Computed values

Compound & Case & Theory & Remark & Result \\
\hline
clean Mo(110) surface & reaction [O]* + MoO2Cl2 → Cl* + [O]MoO2Cl* at a full inhibitor layer of pivalic acid (bound by tBuCOOH → C5H9O* + O* + ½ H2; 2.6 per nm²), in-plane cell area 1.54 nm², pressure of the gas 10 Pa & transition-state theory on rev-vdW-DF2//r²SCAN+rVV10 & not checked against measurements; from a constrained structure, not a true saddle; the product can fall back, so it assumes a further step that takes 1 s; the top may be a constrained point on the way into the layer; with estimated vibrations & log10 of the net turnover frequency in s⁻¹ at 250 °C, neglecting competing reactions -5.8; log10 of the net turnover frequency in s⁻¹ at 400 °C, neglecting competing reactions -7.7; log10 of the net turnover frequency in s⁻¹ at 550 °C, neglecting competing reactions -8.9 \\
parallel heterobilayer of HfS$_{2}$ on GaS with AbbA CaB stacking & stacking written from the bottom layer up, anion sites capitalized, lattice mismatch fully accommodated by strain & HSE06 on r²SCAN+rVV10 geometries & not checked against measurements & VBM relative to the vacuum level above (at 0.20 of the way from Γ to K) -6.631 eV; proportion of the valence-band-edge state localised in layer 1 from the bottom 89 %; proportion of the valence-band-edge state localised in layer 2 from the bottom 11 %; CBM at M vs. vacuum (top surface) -4.977 eV; layer 1 contribution to the CBM (layers counted from the bottom) 0.00 %; layer 2 contribution to the CBM (layers counted from the bottom) 100 % \\
gaseous Al(tBu)Cl2 & name: (tert-butyl)dichloroaluminium & ωB97X-D3(BJ) & - & vibrational zero-point energy 3.401 eV \\
regular C-C bond with added H near the interface of SiO2 on the polar faces of 4H-SiC (model 4) & depth 1.1 Å in the 4H-SiC, SiO$_{2}$ on Si-face (0001), interface 1 & r2SCAN & one site in one model; the defect moves or rebonds away from this site; not checked against measurements & binding energy (positive if bound) relative to interstitial H 7.2 Å into the 4H-SiC (Fermi level at the CBM of 4H-SiC) 1.17 eV \\
monoclinic hafnia & S$_{O}$–H$_{i}$ center, charge +1, on the O site with 3 Hf at 2.04 to 2.14 Å, atom: O with 1 H at 0.98 Å, 3 Hf at 2.22 to 2.27 Å, 2 O at 2.53 to 2.66 Å and 1 S at 2.67 Å, 1.0 Å from the defect & r2SCAN & - & ground-state q$_{Bader}$(O) -1.34 e; shift in the QTAIM atomic charge of O from its value in the defect-free crystal -0.05 e \\
decomposition of SiH$_{4}$* to SiH$_{3}$* + H* over silicon-terminated tetragonal MoSi$_{2}$(112) with preadsorbed oxygen (12.1 atoms/nm²) & 1.24 nm² of surface per periodic cell & rev-vdW-DF2 & this method missed its lab check on clean surfaces' barriers; the layer has a lower arrangement that the search missed; the barrier may be too high, as the path starts above the reactants' lowest state; the surface itself rearranges; the layer rearranges into a higher form than its reference, and a lower one may exist; may include a further rebuilding of the surface; it binds differently on the clean surface & coverage-induced shift of the transition-state energy from its clean-surface value, both relative to the gas phase 0.64 eV \\
splitting of Ir(CH$_{2}$CHCH$_{2}$)(CH$_{2}$CCH$_{2}$)* into co-products Ir(CH$_{2}$CHCH$_{2}$)* and CH$_{2}$CCH$_{2}$* on the (211) face of iridium & - & RPBE//rev-vdW-DF2 & - & activation energy from the adsorbed reactant 0.75 eV \\
the gas-phase dissociative electron attachment e⁻ + HfOCl → HfO + Cl⁻ & - & ωB97M-V//ωB97X-D3(BJ) & not checked against measurements & thermodynamic threshold energy at 0 K 0.59 eV \\